Calculated properties

At the r2SCAN+rVV10 level, HgAg4Cl8 (space group P-1) shows an electronic density of states N(EF) with SO coupling of 0.42 per eV per atom.